compound & space group & system & method & remark & result \\
\hline
α-cristobalite SiO2 cut along the (101) plane and hydroxylated to 4.9 Q³ Si–OH groups per nm² & - & etch step (*O)3GeF + HF(g) + H2O(g) → (*O)2GeF2 + *OH + H2O(g) (HF breaking the Ge-O back bond, with H2O as the proton's relay; Ge in place of the reacting Si atom), simulation box with 1.63 nm² in-plane area & HSE06-D3(BJ)//r2SCAN+rVV10 with a CCSD(T) cluster correction & r2SCAN+rVV10 missed its lab check on barriers; a barrierless path may exist; a higher saddle may lie on the way; a lower path may exist; the saddle covers only a later part of the step; the saddle covers only part of the step & Ea,rev (from adsorbed products) 0.20 eV \\
initially bare amorphous InGaZnO4, after adsorbing 0.9 HBr per nm² & - & reaction HBr(g) → HBr(surface, split or whole), 1.16 nm² cell & r2SCAN+rVV10 & not checked against measurements; one patch of a glass that a learned potential made & coverage-averaged reaction energy, 0 → this coverage -2.83 eV \\
the reaction SiH2OC(CH3)(CHC(CH3)(O))* → SiHOC(CH3)(CHC(CH3)(O))* + H* on Co(0001) & - & - & optB88-vdW//rev-vdW-DF2 & not checked against measurements & reaction energy for separately adsorbed reactants and products -0.16 eV \\
gas-phase dissociative electron attachment e⁻ + SiCpMe → SiCp⁻ (rearranged) + CH3 & - & - & PBE0-D3(BJ)//ωB97X-D3(BJ) & not checked against measurements; a ground state's spin is unsure & thermochemical threshold at 0 K 2.24 eV \\
atomic F adsorbed on Si-terminated MnP-type RhSi(011) (axes b < a < c) & - & - & detailed balance with unit sticking on rev-vdW-DF2 & this method missed its lab check on binding energies & log10(k_des/s⁻¹) at 200 °C -43.3; log10(k_des/s⁻¹) at 300 °C -33.2; log10(k_des/s⁻¹) at 400 °C -26.2 \\
gaseous MoBr(CO)3⁺ & - & triplet, cation of: bromotricarbonylmolybdenum & ωB97X-D3(BJ) & - & ZPE correction 0.675 eV; minimum harmonic frequency ω_min 42 1/cm; highest normal-mode frequency (harmonic) 2284 1/cm \\
bare TiN(100) & - & bis(ethylcyclopentadienyl)ruthenium adsorbed on a full inhibitor layer of CF3COOH (bound by CF3COOH → C2O2F3* + ½ H2; 5.6 per nm²), less one molecule per cell,, 1.78 nm² cell & transition-state theory on optB88-vdW//r2SCAN+rVV10 & not checked against measurements; with estimated vibrations & Arrhenius activation energy of molecular desorption at 250 °C 0.78 eV; common logarithm of k_des in s⁻¹ for the molecularly adsorbed species leaving intact at 150 °C 8.9; common logarithm of k_des in s⁻¹ for the molecularly adsorbed species leaving intact at 250 °C 10.7; common logarithm of k_des in s⁻¹ for the molecularly adsorbed species leaving intact at 350 °C 11.9 \\
Al2O3 on (110)-oriented In0.5Ga0.5As & - & As atom (bonded to 1 H at 1.52 Å, 2 Ga at 2.48 to 2.56 Å and 1 In at 2.67 Å; 1.1 Å into the In0.5Ga0.5As from the interface) in a stack & PBEsol ΔSCF on HSE06 geometries & atoms' shifts narrowly missed their lab check; one small model of the interface; the alloy is an ordered stand-in & As 3d XPS peak shift toward higher binding energy from the average position inside the In0.5Ga0.5As 0.48 eV; arsenic 3d binding energy shift excluding final-state effects, measured from the average line inside the In0.5Ga0.5As 0.16 eV; final-state contribution to the As 3d core-level shift relative to the mean line inside the In0.5Ga0.5As 0.32 eV \\
orthorhombic PtNbSi & Pnma, No. 62 & DFT-r2SCAN optimised structure, b0 < a0 < c0 & HSE06 + Boltzmann transport with a constant mean free path & not checked against measurements & transverse orbital magnetoresistance Δρ/ρ at Bλ = 100 T nm (averaged over three axes) 2.8 %; transverse orbital magnetoresistance Δρ/ρ at Bλ = 1000 T nm (averaged over three axes) 78 %; orbital magnetoresistance with field parallel to current (average of three axes, B times mean free path = 100 T nm) 1.8 %; orbital magnetoresistance with field parallel to current (average of three axes, B times mean free path = 1000 T nm) 34 % \\
amorphous In-Zn oxide (In:Zn = 5:1) & - & O atom (bonded to 3 In at 2.01 to 2.09 Å), defect-free, quenched sample 1 & r2SCAN meta-GGA & such values missed their lab check; a learned potential made the glass & electric quadrupole coupling constant C_Q of the O-17 nucleus 6.15 MHz; electric-field-gradient (EFG) asymmetry η 0.59 \\
single Mo adatom at a close-packed step on Mo(110) with 50% Ag in the edge row, at every other site & - & - & transition-state theory on r2SCAN+rVV10 & this method missed its lab check on barriers; the adatom is metastable, as it's lower once it enters or rearranges the surface; the slab's magnetism may be an artefact; the added element's arrangement is assumed & downhill hop rate across the step edge, per path, 25 °C 5.3e-21 s⁻¹; downhill hop rate across the step edge, per path, 100 °C 2.4e-14 s⁻¹; downhill hop rate across the step edge, per path, 250 °C 9.7e-07 s⁻¹; downhill hop rate across the step edge, per path, 400 °C 0.016 s⁻¹ \\
a 5-layer stack of GaS in AbbA BccB CaaC AbbA BccB stacking & - & sites lettered from the bottom, anions in capitals & HSE06-D3(BJ) on r2SCAN+rVV10 geometries & not checked against measurements & electrostatic potential jump from the vacuum below to the vacuum above -28.0 mV; 2D polarization Pz (+z upward, normal to the layers) -0.248 pC/m \\
sinoite (disilicon dinitride oxide) & - & point defect H_O & r2SCAN meta-GGA & - & minimum H–Si interatomic distance in charge state -1 1.56 Å; off-centre displacement of the H atom at charge -1 1.55 Å \\
PH3 on O-precovered Ru(0001) (quarter monolayer, hcp hollows, 2×2 periodicity) & - & coverage 0.99 per nm², reacted: split into PH2 (on Ru) and H (on Ru), 1 P-H bond opened & RPBE & not checked against measurements; other products may be lower & reactive adsorption energy from the gas (negative if exothermic) -1.12 eV \\
Co(CH3CH(CH3)NCHCNCH(CH3)CH3) adsorbed on Co/Si-terminated CoSi(100) & - & - & rev-vdW-DF2 & this method missed its lab check & E_form using solid Co and CH4, NH3 and H2 gases as references 6.02 eV \\
anion dissociation (CBr3⁻ → CBr2⁻ + Br, gas phase) & - & - & ωB97M-V//ωB97X-D3(BJ) & not checked against measurements & dissociation energy at 0 K 2.64 eV \\
otherwise hydrogen-terminated Si(110) surface & - & band of the twist of SiH2 bonded to Cl and Ge (one mode per cell) at the reacting site after the step SiH2Cl2(g) → SiH2Cl* + Cl* (at two bonded surface atoms (bare Ge and bare Ge)), computational cell 1.3 nm² in area & rev-vdW-DF2 & not checked against measurements; the product may have lower forms & absolute IR intensity A per cell (E-field perpendicular to the surface) 0.2 km/mol \\
rock salt Al0.67Sc0.33N with La on 8.33% of the cation sites & - & stress-free, one quasi-random Al28Sc16La4N48 cell & DFT-LDA & not checked against measurements & cell parameter a 4.324 Å \\
Cl-terminated Si(001)-(2×1) under −3.0% in-plane strain & - & reaction Sn (second layer) + Si (top layer) → Sn (top layer) + Si (second layer) (direct exchange between the top two layers; the two bonded atoms swap places directly, with no adatom or vacancy to help), slab model with a 2.22 nm² lateral cell & HSE06-D3(BJ)//r2SCAN+rVV10 & not checked against measurements & reaction energy (ΔE_rxn) -0.07 eV \\
gas-phase reaction Si(CH3)3(OCH3) + SiH(NH2)3 → SiH(CH3)3 + Si(NH2)3(OCH3) & - & second reactant: a molecular model of a hydride on nitride; surface modeled: silicon nitride & r2SCAN-D4//ωB97X-D3(BJ) & not checked against measurements & ΔH_rxn at 298 K -14.7 kJ mol⁻¹ \\
a bilayer of α-In2Se3 (fourfold side up) on α-In2Se3 (fourfold side down) in AbBcA BaCcB stacking & - & under a vertical pressure of 1 GPa, sites lettered from the bottom, anions in capitals & HSE06 on r2SCAN+rVV10 geometries & not checked against measurements; a layer's own planes slip at some shifts, so it may keep its form only by symmetry & vacuum-aligned VBM (upper-side vacuum as zero, at 0.38 of the Γ-to-K path) -5.443 eV; layer 1 character of the valence-band maximum (bottom layer = 1) 51 %; layer 2 character of the valence-band maximum (bottom layer = 1) 49 %; EC(Γ) − E_vac,top -4.122 eV; contribution of layer 1 from the bottom to the conduction band minimum 49 %; contribution of layer 2 from the bottom to the conduction band minimum 51 % \\
Ir(111), with a quarter layer of O in fcc hollows (2×2) & - & N atom (bonded to 2 C and Zr, and to Ir of the surface; one of 2 alike) of intact adsorbed Zr(NMe2)4, coverage 0.98 per nm² & RPBE ΔSCF on r2SCAN+rVV10 geometries & not checked against measurements & N 1s binding energy shift relative to N bonded to 2 C and Zr in gas-phase Zr(NMe2)4, with the work function of the adsorbate-free surface added 0.50 eV \\
gaseous HOCH2CH2OH⁺ & - & doublet, cation of: ethylene glycol & ωB97X-D3(BJ) & - & Hirshfeld partial charge of each OH moiety 0.17 e; Hirshfeld partial charge of each CH2 moiety 0.33 e; Hirshfeld spin population of each OH fragment 0.21; Hirshfeld spin population of each CH2 fragment 0.29 \\
In-Ga-Zn oxide (amorphous, 3:1:1 metal atomic ratio) & - & O atom (bonded to 2 In and 1 Zn at 1.88 to 2.09 Å), quenched structure 2, no defects & r2SCAN with semicore states & such values missed their lab check; a learned potential made the glass & electric quadrupole coupling constant C_Q of the O-17 nucleus 5.50 MHz \\
AlHCl* dissociation to AlCl* + H* on the (110) face of the γ phase of TiAl, Al-terminated & - & - & rev-vdW-DF2 & this method puts whole depositions too far uphill & reaction energy for separately adsorbed reactants and products -0.51 eV \\
clean GaN(10-10) slab & - & etch step *GaCl + Cl2(g) → *GaCl-Cl + Cl (on 1 N) (Cl2 splitting its Cl-Cl bond; once the site has reacted with 1 Cl2), periodic surface cell, 0.99 nm² in area & HSE06-D3(BJ)//r2SCAN+rVV10 & not checked against measurements; a barrierless path may exist; a higher saddle may lie on the way; a lower path may exist; the saddle covers only a later part of the step & activation barrier relative to the initial state 0.61 eV; ETS − E_separated reactants -2.35 eV \\
2H-phase MoSe2 (P63/mmc) with 4.17% Ta-for-Mo substitution (dopant concentration 6.7×10²⁰ cm⁻³) & - & bulk layered crystal, periodic array of neutral dopants, at the undoped r2SCAN+rVV10 lattice, site symmetry -6m2 & r2SCAN+rVV10 & not checked against measurements & average Ta nearest-neighbor distance 2.562 Å; deviation of the tantalum position from the ideal site 0.00 Å; average bond length of the replaced host atom before doping 2.530 Å \\
4H-silicon carbide & - & point defect Pt_C, 4H, C(k) site, q = +2, defect concentration 1×10²⁰ cm⁻³, T = 300 K, RTA, free-carrier scattering neglected & r2SCAN + T-matrix and Boltzmann transport & this method missed its lab check on dopants that give free carriers; the defect's scattering is probably a little low & ν at 50% cumulative κL 5.6 THz; mean free path below which phonons carry 50% of the heat 110 nm \\
Dy-substituted polar orthorhombic ZrO2 with Dy on 6.25% of cation sites and 1.56% of the O sites vacant to compensate it & - & cell and ions relaxed to zero stress, single Zr30Dy2O63 SQS cell & DFT-LDA & - & average clamped static dielectric constant 25.1; clamped static relative permittivity along a (long axis) 21.1; clamped static relative permittivity along b 26.4; εc at fixed strain (static, polar axis) 27.7 \\
hydroxylated monoclinic-phase ZrO2 (-111), bridging OH site density 4.5 per nm² & - & reaction O-H* + SiH(NMe2)3 → O-SiH(NMe2)2* + HNMe2 (first ligand exchange), slab model with a 1.33 nm² lateral cell & r2SCAN+rVV10 & not checked against measurements; a more strongly bound state lies off this path & adsorption energy of the reactant before it reacts (negative values mean binding) -1.08 eV \\
hexagonal silicon nitride & P6_3/m, No. 176 & β-Si3N4 type, under purely uniaxial compressive stress along [2-1-10] & r2SCAN meta-GGA & - & Young's modulus E in the linear elastic regime 345 GPa \\
gas-phase reaction Ga(acac)3 + H2O → Ga(OH)(acac)2 + Hacac & - & acac: acetylacetonato & r2SCAN-D4//PBE0-D3(BJ) & not checked against measurements & enthalpy of reaction at 298 K 61.8 kJ mol⁻¹ \\